Simulation summary

HISS gives a (311)-oriented L12 ScRh3 surface (3.5 Å thick film) a calculated band gap of 0.0 eV. HSE06 predicts that Mg2LaPd2 (I4/mmm) has a calculated band gap of 0.0 eV.